| crystal | system | functional | remark | result |
|---|---|---|---|---|
| α-cristobalite SiO2(101) with 4.9 single silanols per nm² | reaction O-SiMe3* + H2O → O-H* + SiMe3(OH) (inhibitor's displacement; following O-H* + SiMe3(NMe2) → O-SiMe3* + HNMe2; the grafted Si is bonded to one O of the surface), 1.63 nm² cell | ωB97M-V//r²SCAN+rVV10 | not checked against measurements | E_ads before reaction (negative = bound) -0.62 eV; energy of the separated products relative to the separated reactants 0.53 eV; energy of the adsorbed products relative to the separated reactants, before desorption -0.33 eV; desorption energy of the volatile product 0.86 eV |
| Si(111), with one Cl on each top Si atom | etch step (*Si)3SiCl + HF(g) → (*Si)2SiClF + *SiH (HF breaking the Si-Si back bond), 1.15 nm² cell | rev-vdW-DF2//r²SCAN+rVV10 | not checked against measurements | E_ads before reaction (negative = bound) -0.13 eV |